{"formula": "BiSbTeSe₂", "case": "isolated sheet", "xc": "PBE", "formation energy [eV atom⁻¹]": -0.25}
{"formula": "RbKNb₂O₆", "sg": "Amm2, no. 38", "xc": "r2SCAN", "remark": "doubtful: it includes the strain energy of another functional's geometry", "formation energy [eV atom⁻¹]": -2.78}
{"formula": "Bi₂Sb₄Se₉", "case": "isolated sheet", "xc": "PET-OMAD-S (machine-learned potential)", "formation energy [eV atom⁻¹]": -0.28}
{"formula": "K₂RbTi₃P₃Br₆", "sg": "P-62m, no. 189", "xc": "PBEsol", "formation energy [eV atom⁻¹]": -1.10}